compound, case, method, remark, result
non-crystalline HfO2 carrying 6.7 OH per nm² of surface, "surface O atom (bonded to H and Hf, and to Mo of the adsorbate; 0.1 Å below the adsorbate-free surface's top heavy atom; one of 2 alike) beside intact adsorbed Mo(NMe2)4, coverage = 0.84/nm2", PBEsol ΔSCF on r2SCAN+rVV10 geometries, "its lab check passed, but had no case like this; one small patch, and a learned potential made the glass; a lower magnetic state wasn't used; at best metastable, as a reacted form is lower", "core-level O 1s binding energy (from the vacuum level of the adsorbate-free surface, calibrated to one measured line) 536.03 eV; core-level O 1s binding-energy shift (relative to the substrate's own line) 1.52 eV"
reaction Rh(cod)(Cp)* + O* → Rh(cod)* + cyclo[CH(O)CHCHCHCH]* on Rh(100), "cod: 1,5-cyclooctadiene", RPBE//rev-vdW-DF2, "the path may rise further; the barrier may be too low, as DFT didn't follow the whole path; only an estimate, as no saddle converged", activation barrier from the separately adsorbed reactants 0.54 eV